We ran PBE on Ni₃PtGe₄ in Pm, no. 6 and found that its lattice constant a is 5.467 Å, its lattice constant b is 3.565 Å, its lattice constant c is 5.976 Å, its density is 9.435 g/cm³, its mean distance to the nearest neighbour is 2.394 Å and its β of the conventional cell is 90.14 °.